DFT results

At the HSE06 level, Cs2CaPuCl6 (Fm-3m) shows a calculated band gap of 1.55 eV. At the r2SCAN level, Sr4CuAg3 (Pmm2) shows a wavelength (dip in reflectance) of 740 nm and a reflectance (dip in reflectance) of 60 %. According to r2SCAN, Ra2AlCmO5 (P2_1/m) has a net moment of 0.00 μB per formula unit. At the r²SCAN + spin-orbit coupling level, In2BP3O12 (P6_3/m) shows a r2SCAN gap with the coupling of 4.86 eV. According to r²SCAN+rVV10, TlH2I3 (C2/c) has a volume of 31.0 Å³ per atom. At the r2SCAN level, Sr2ZnSi (Amm2) shows an interband ε2 (0.5 eV) of 16, an interband ε2 (0.75 eV) of 22, an interband ε2 (1 eV) of 18, an interband ε2 (1.25 eV) of 17, an interband ε2 (1.5 eV) of 20 and an interband ε2 (2 eV) of 10. According to r2SCAN, ZrNbN (P4/nmm) (remark: metallic, and in good metals electrons carry most of the heat) has an electronic thermal conductivity by Wiedemann Franz at 300 K of 30 W/(m K), a bulk over shear modulus of 1.98, a longitudinal sound speed of 6.78 km/s, a transverse sound speed of 3.73 km/s, a mean sound speed of 4.15 km/s, a Debye temperature of 508 K and a minimum lattice thermal conductivity of 1.3 W/(m K). According to HSE06, NiPd2Sb2 (Ibam) has a calculated band gap with spin-orbit coupling of 0.00 eV. At the HSE06 level, Ni2GaSbO6 (R3) shows a calculated band gap of 3.14 eV. According to r²SCAN+U+rVV10, K6Fe3Br14 (P1) has a mean Bader basin volume (K) of 21.5 Å³, a mean Bader basin volume (Fe) of 12.4 Å³ and a mean Bader basin volume (Br) of 40.4 Å³. According to r2SCAN, Ta3Ag (Cmmm) has a nearest neighbours (Ag–Ag) of 2.80 Å and a nearest neighbours (Ta–Ta) of 2.80 Å. At the r2SCAN level, La3RhPt8 (R-3m) shows a unscreened plasma energy of free electrons of 3.02 eV, a least unscreened plasma energy over polarisations of 2.36 eV, a plasmonic quality −ε1/ε2 at 633 nm of 0.13, a sunlight absorbed by an opaque piece of 39 %, a daylight through a 10 nm film of 20 % and a width of hyperbolic range of 0.00 eV.